Computed values

crystal	space group	system	functional	net μ$_{spin}$ per cell [μB]	maximum site-projected spin moment [μB]
Rb2NaScBr6	I4/m	neutral H interstitial, 30-atom cell	GGA-PBEsol	1	0.637